Task: estimate the PBE0 result for ordered Zn0.4Cd0.6Se0.1S0.1Te0.8 in P1 (remark: doubtful: it includes the strain energy of another functional's geometry).
Answer: ΔH_mix relative to Zn2Cd3SeTe4 (Cm) and Zn2Cd3STe4 (Cm) 0.137 meV atom⁻¹